Simulation summary

TM gives a neutral vacant rhodium site (Va_Rh) in Sr6RhPt (P-31c) (32-atom cell, chemical potentials of the pure elements) (remark: doubtful: it includes the strain energy of another functional's geometry) an energy of formation of 0.01 eV.

PET-MAD-S 1.6+D3(BJ) (machine-learned potential) gives AgSnInSe3 (Cmcm) a bulk modulus B of 39 GPa.

DFT (PBEsol) predicts that the (100) facet of BaZnIn3 (I4mm) (4.7 Å thick film) has a surface energy σ of 0.72 J/m2.

PBEsol+D3 gives a neutral vacant gallium site (Va_Ga) (site 3 of 4) in In2Ga4PAs5 (Cm) (36-atom cell, chemical potentials of the pure elements) (remark: doubtful: it includes the strain energy of another functional's geometry) an energy of formation of 3.60 eV.

DFT (PBEsol) predicts that the (11-20) surface of Zr3C2 (R-3m) (6.6 Å film) has an electronic DOS in a window of about ±0.2 eV centered on the Fermi energy of 0.805 states/eV per atom.

r2SCAN+SOC predicts that the (100) facet of SrCuGaN (P4/nmm) (7.5 Å thick film) (remark: doubtful: it includes the strain energy of another functional's geometry) has a surface energy σ of 1.00 J/m2.

HISS predicts that B33 ZrAl has an electronic DOS in a window of about ±0.4 eV centered on the Fermi energy of 0.486 states/eV per atom.

HISS gives the (100) facet of Sr2ZnPAs (P21/m) (21.1 Å thick film) an EA of 2.16 eV.

TPSS gives KHfTe2 (R3m) an electronic DOS in a window of about ±0.4 eV centered on the Fermi energy of 0.473 states/eV per atom.

DFT (LDA) predicts that F substituting for O (3-fold site) in grattarolaite (Fe3PO7) (R3m) (7.14% F) (remark: not the ground state) has a calculated energy gap between occupied and unoccupied states of 0.000 eV.

DFT (LDA) predicts that the (11-20) facet of MoCo3Si5 (P3m1) (5.7 Å thick film) (remark: doubtful: it includes the strain energy of another functional's geometry) has a surface energy σ of 2.37 J/m2.

hybrid DFT (HSE06) predicts that the (100) surface of beta-BiFeO3 (Pnma) (8.3 Å film) (remark: not the ground state) has a net magnetization of 1.00 μB per atom.

DFT (PBEsol) predicts that Zr3Rh2PdAl2In (Amm2) has a bulk modulus B of 150 GPa.

hybrid DFT (HSE06) predicts that a neutral vacant platinum site (Va_Pt) in L12 MgPt3 (32-atom host supercell) has an electronic DOS in a window of about ±0.4 eV centered on the Fermi energy of 0.605 states/eV per atom.

WC predicts that the (10-10) facet of Mg3Y3Rh2Zn (P-62m) (6.4 Å thick film) has a WF of 2.60 eV.

DFT (r2SCAN) predicts that Zr10Ga3Bi3 (P-62m) has an electronic DOS in a window of about ±0.4 eV centered on the Fermi energy of 0.585 states/eV per atom.